Simulation summary

## MoO2Cl2 on hydroxyl-covered monoclinic HfO2 (-111) with μ1-OH, bridging OH and H2O densities of 2.3, 2.3 and 2.3 nm⁻², respectively, associative (non-dissociative) adsorption at 0.76 nm⁻²
ωB97M-V//r²SCAN+rVV10 results
remark: not checked against measurements; a bond of the surface opens
adsorption energy (negative if bound): -2.26 eV

## benzotriazole adsorbed on bare Cu2O(111), associative (non-dissociative) adsorption at 0.81 nm⁻²
r²SCAN+rVV10 results
adsorption energy (negative if bound): -1.91 eV

## Al(N(CH3)2)(CH3)2 adsorbed on Al-terminated Al3Ti(110)
RPBE//rev-vdW-DF2 results
remark: the same calculation in rev-vdW-DF2 missed its lab check; some starts fell apart, so it may be short-lived
adsorption energy E_ads (negative = bound): -0.46 eV
E_f (vs. Al(s), CH4(g), NH3(g), H2(g)): 2.94 eV

## Hf(NMe2)4 adsorbed on bare wurtzite ZnO(10-10), associative (non-dissociative) adsorption at 0.54 nm⁻²
RPBE-D3//r²SCAN+rVV10 results
remark: not checked against measurements
adsorption energy (negative if bound): -3.72 eV

## SiF2 adsorbed on Si(100)-(2×1), with one Cl on each dimer atom, coverage 0.85 per nm², intact
HSE06-D3//r²SCAN+rVV10 results
remark: not checked against measurements; at best metastable, as a reacted form is lower in r2SCAN+rVV10
adsorption energy (negative if bound): -0.25 eV

## aniline adsorbed on α-cristobalite SiO2(101) with 4.9 F per nm², coverage 0.61 per nm², intact
RPA@PBEsol//r²SCAN+rVV10 results
remark: not checked against measurements
adsorption energy (negative if bound): -0.35 eV

## adsorbed AlH2(N(CH3)2) on Al3Ta(110) with Al termination
rev-vdW-DF2 results
remark: this method missed its lab check
adsorption energy E_ads (negative = bound): -2.46 eV
E_f (vs. Al(s), CH4(g), NH3(g), H2(g)): -0.09 eV

## TiI4 adsorbed on bare Ge(100), with buckled dimers (p(2×2)), coverage 0.78 per nm², intact
RPBE-D3//r²SCAN+rVV10 results
remark: the same calculation in r2SCAN+rVV10 missed its lab check; the gap nearly closes, so it's sensitive to the cell and method
adsorption energy (negative if bound): -1.68 eV

## SiHMe3 adsorbed on fluorinated monoclinic ZrO2(-111), with 18.0 F per nm², associative (non-dissociative) adsorption at 0.75 nm⁻²
rev-vdW-DF2//r²SCAN+rVV10 results
remark: not checked against measurements; the surface is metastable, as it has a lower form; a bond of the surface opens
adsorption energy (negative if bound): -0.69 eV

## SiH(NMe2)3 adsorbed on amorphous Al2O3 with 7.2 OH per nm², associative (non-dissociative) adsorption at 0.90 nm⁻²
ωB97M-V//r²SCAN+rVV10 results
remark: not checked against measurements; one small patch, and a learned potential made the glass; the surface is metastable, as it has a lower form
adsorption energy (negative if bound): -1.53 eV

## Cl2 on 1L h-BN, free-standing, associative (non-dissociative) adsorption at 0.74 nm⁻²
HSE06-D3//r²SCAN+rVV10 results
remark: not checked against measurements
adsorption energy (negative if bound): -0.21 eV

## WCl6 on H-precovered Ru(0001) at one monolayer, H in fcc hollows, associative (non-dissociative) adsorption at 0.99 nm⁻²
r²SCAN+rVV10 results
remark: not checked against measurements
adsorption energy (negative if bound): -0.79 eV

## SiI4 adsorbed on the silicon-terminated (112) face of tetragonal MoSi2 already carrying 7.3 silicon adatoms per square nanometer, cell cross-section 1.24 nm^2
RPBE//rev-vdW-DF2 results
remark: the same calculation in rev-vdW-DF2 missed its lab check on clean surfaces; the search may have missed a lower arrangement of the layer
adsorption energy E_ads (negative = bound): 0.35 eV

## Mo(NtBu)2(NMe2)2 adsorbed on 4H-SiC(0001), with one OH on each top Si atom, associative (non-dissociative) adsorption at 0.56 nm⁻²
HSE06-D3//r²SCAN+rVV10 results
remark: not checked against measurements; an idealized termination
adsorption energy (negative if bound): -0.86 eV

## SiBr3Cl surface species on a Mo3Si(110) slab with silicon termination
r²SCAN+rVV10//rev-vdW-DF2 results
remark: the same calculation in rev-vdW-DF2 missed its lab check
adsorption energy E_ads (negative = bound): -0.66 eV
formation energy referenced to gas-phase HCl, SiH4, HBr and H2: -3.83 eV

## adsorption of HCl on bare hexagonal La2O3(0001), associative (non-dissociative) adsorption at 0.83 nm⁻²
rev-vdW-DF2//r²SCAN+rVV10 results
remark: not checked against measurements; at best metastable, as a reacted form is lower in r2SCAN+rVV10
adsorption energy (negative if bound): -0.22 eV

## HCl adsorbed on diamond(111), with one H on each top C atom, coverage 1.14 per nm², intact
RPBE-D3//r²SCAN+rVV10 results
remark: not checked against measurements
adsorption energy (negative if bound): -0.15 eV

## MoO2Cl2 on GaN(0001) with the top Ga atoms 75% OH- and 25% H2O-covered, associative (non-dissociative) adsorption at 0.95 nm⁻²
r²SCAN+rVV10 results
remark: not checked against measurements; the slab has an unscreened polarization field; the surface is metastable, as it has a lower form; a bond of the surface opens
adsorption energy (negative if bound): -1.39 eV

## Si-terminated PtSi(011) slab (axes b < a < c) carrying adsorbed CH3C(O)CHCCH2
r²SCAN+rVV10//rev-vdW-DF2 results
remark: the same calculation in rev-vdW-DF2 missed its lab check
adsorption energy E_ads (negative = bound): -3.77 eV
formation energy (gas-phase references: CH4, H2O, H2): 4.34 eV

## CHF3 on the bare (111) surface of bixbyite In2O3, associative (non-dissociative) adsorption at 0.56 nm⁻²
rev-vdW-DF2//r²SCAN+rVV10 results
remark: not checked against measurements
adsorption energy (negative if bound): -0.43 eV

## Hf(OtBu)4 adsorbed on bare β-Mo2N(001), coverage 0.69 per nm², intact
vdW-DF2 results
remark: the same calculation in r2SCAN+rVV10 missed its lab check; the surface is metastable, as it has a lower form
adsorption energy (negative if bound): -2.31 eV

## HexSH adsorbed on amorphous Si3N4 with 4.3 NH2 and 4.3 NH per nm², associative (non-dissociative) adsorption at 0.86 nm⁻²
HSE06-D3//r²SCAN+rVV10 results
remark: not checked against measurements; one small patch, and a learned potential made the glass; the surface is metastable, as it has a lower form
adsorption energy (negative if bound): -1.02 eV

## SiH3F adsorbed on the Si/Ti-terminated Ti5Si3(0001) surface
RPBE//rev-vdW-DF2 results
remark: the same calculation in rev-vdW-DF2 missed its lab check; the program warned about an electronic state
adsorption energy E_ads (negative = bound): -1.80 eV
formation energy (gas-phase references: HF, SiH4, H2): -2.78 eV

## Si2H6 adsorbed on Mo(110) precovered with 10.7 O per nm², 1.12 nm² cell
RPBE//rev-vdW-DF2 results
remark: the same calculation in rev-vdW-DF2 missed its lab check on clean surfaces; the layer rearranges into a higher form than its reference, and a lower one may exist; an adsorbate has partly split; an adsorbed state may be short-lived; it may split as it lands; the layer has a lower arrangement that the search missed
adsorption energy E_ads (negative = bound): 0.31 eV

## C2H5 adsorbed on the bare (111) facet of Cu, associative (non-dissociative) adsorption at 1.14 nm⁻²
RPBE results
remark: the same calculation in r2SCAN+rVV10 missed its lab check
adsorption energy (negative if bound): -0.73 eV

## CF2/AlN(10-10) adsorption system with a bare substrate, associative (non-dissociative) adsorption at 1.08 nm⁻²
r²SCAN+rVV10 results
remark: not checked against measurements; at best metastable, as a reacted form is lower in r2SCAN+rVV10
adsorption energy (negative if bound): -2.72 eV

## SiH3(NiPr2) adsorbed on bare InP(110), coverage 0.68 per nm², intact
HSE06-D3//r²SCAN+rVV10 results
remark: the same calculation in r2SCAN+rVV10 missed its lab check
adsorption energy (negative if bound): -1.04 eV

## C2H2 adsorbed on Rh(111) precovered with 11.9 O per nm², 1.01 nm² cell
RPBE//rev-vdW-DF2 results
remark: the same calculation in rev-vdW-DF2 missed its lab check on clean surfaces; the layer rearranges into a higher form than its reference, and a lower one may exist
adsorption energy E_ads (negative = bound): -0.71 eV
shift in adsorption energy vs. the clean surface (positive if weaker): 1.39 eV

## SiH2I2 on the Si-terminated (111) surface of C54-phase TiSi2
r²SCAN+rVV10//rev-vdW-DF2 results
remark: the same calculation in rev-vdW-DF2 missed its lab check; a pose with a barely broken bond is lower; some starts fell apart, so it may be short-lived
adsorption energy E_ads (negative = bound): -0.50 eV
formation energy (gas-phase references: HI, SiH4, H2): -1.91 eV

## I atom adsorbed on the Si-terminated (112) surface of tetragonal WSi2
optB88-vdW//rev-vdW-DF2 results
remark: the same calculation in rev-vdW-DF2 missed its lab check
adsorption energy E_ads (negative = bound): -2.76 eV
formation energy referenced to gas-phase HI and H2: -1.68 eV

## WCl5/TiN(100) adsorption system with a bare substrate, associative (non-dissociative) adsorption at 0.86 nm⁻²
vdW-DF2 results
remark: the same calculation in r2SCAN+rVV10 missed its lab check
adsorption energy (negative if bound): -4.46 eV

## HCOOH/Ir(111)
RPBE//rev-vdW-DF2 results
remark: the same calculation in rev-vdW-DF2 missed its lab check
adsorption energy E_ads (negative = bound): -0.06 eV
formation energy (gas-phase references: H2O, CH4, H2): 2.08 eV